First-principles data

| Crystal | Symmetry | Method | Bulk elastic modulus [GPa] |
|---|---|---|---|
| MoO(PO$_{4}$) | Cc, monoclinic | r2SCAN+U | 65 |
| ordered Hg$_{0.5}$Zn$_{0.5}$Sn$_{0.75}$Ge$_{0.25}$P$_{2}$ | P-4, tetragonal | r2SCAN+rVV10 | 75 |